Calculated properties

an O vacancy near the interface of HfO2/SiO2 on the (001) surface of Si (2.8 Å into amorphous HfO2 from interface 3 (the second SiO2/HfO2 interface), site bonded to 4 Hf) was studied in TASK (remark: one site in one model; a metastable level in HSE06; a nearby site is lower; a lower state of another sort isn't counted; the same calculation in HSE06 missed its lab check), where its thermodynamic charge-state transition energy (+1/0) from the top of the silicon valence band equals 0.23 eV.
Within HISS, a Si vacancy near the interface of HfO2 on Si(001) (8.5 Å into the Si from interface 2, the lower (001) face of Si against HfO2, at a site bonded to 4 Si) (remark: one site in one model; one charge is only metastable; a nearby site is lower; a lower state of another sort isn't counted; the same calculation in HSE06 missed its lab check) is found to have a thermodynamic charge-state transition energy (+2/+1) from the top of the silicon valence band of -0.08 eV and a thermodynamic charge-state transition energy (-1/-2) from the top of the silicon valence band of 1.49 eV.
P on Si's site near the interface of Si3N4 on Si(001) (1.2 Å into the Si from interface 1) was studied in TASK (remark: one site in one model; one charge is only metastable; the same calculation in HSE06 missed its lab check), where its thermodynamic charge-state transition energy (+1/0) from the top of the silicon valence band equals 1.30 eV, its thermodynamic charge-state transition energy (+1/-1) from the top of the silicon valence band equals 1.23 eV and its thermodynamic charge-state transition energy (0/-1) from the top of the silicon valence band equals 1.16 eV.
A Si dangling bond (backed by three Si, a centre of the Pb family) with added S near the interface of SiO2 on (001)-oriented Si (structure model 3) (0.9 Å from interface 1 on the Si side) was studied in HISS (remark: one site in one model; a lower structure may be missing; the passivant also bonds to other atoms; its rebonding leaves an atom further out short of a bond; the same calculation in HSE06 missed its lab check), where its thermodynamic charge-state transition energy (+1/0) from the top of the silicon valence band equals 0.36 eV.
a Si vacancy near the interface of Si4O5N2 on Si(001) (3.3 Å into the Si from interface 2, at a site bonded to 4 Si) was studied in HISS (remark: one site in one model; includes a wider rearrangement of the stack; the carrier is trapped on other atoms nearby; its rebonding leaves an atom further out short of a bond; not converged with the cell's size; a broken-symmetry spin state; the same calculation in HSE06 missed its lab check), where its thermodynamic charge-state transition energy (+1/0) from the top of the silicon valence band equals 0.44 eV.
an O vacancy near the interface of ZrO2/SiO2 on the (001) surface of Si (2.8 Å into amorphous ZrO2 from interface 3 (the second SiO2/ZrO2 interface), site bonded to 4 Zr) was studied in HSE (remark: one site in one model; one charge is only metastable; the glass itself may hold the carrier; the defect moves or rebonds away from this site; a lower structure may be missing; this method missed its lab check), where its thermodynamic charge-state transition energy (+2/+1) from the top of the silicon valence band equals 1.16 eV, its (+2/+1) charge transition level below the CBM of Si equals -0.04 eV, its Fermi level above the amorphous ZrO2 VBM at which charge states +2 and +1 have equal formation energy equals 4.41 eV, its E_C − E_t (+2/+1, a-ZrO2) equals 0.65 eV, its Fermi level above the amorphous SiO2 VBM at which charge states +2 and +1 have equal formation energy equals 5.01 eV and its E_C − E_t (+2/+1, a-SiO2) equals 2.46 eV.
Within HSE, interstitial H near the Al2O3/Si(001) interface (6.3 Å into the amorphous Al2O3 from interface 1, the upper (001) face of Si against Al2O3, bonded to 1 O at charge +1, bonded to 2 Al at charge -1) (remark: one site in one model; one charge is only metastable; includes a wider rearrangement of the stack; not converged with the cell's size; its depth differs with its charge; this method missed its lab check) is found to have a thermodynamic charge-state transition energy (+1/-1) from the top of the silicon valence band of 1.17 eV, a (+1/-1) charge transition level below the CBM of Si of -0.04 eV, a Fermi level above the amorphous Al2O3 VBM at which charge states +1 and -1 have equal formation energy of 3.86 eV and an E_C − E_t (+1/-1, a-Al2O3) of 1.58 eV.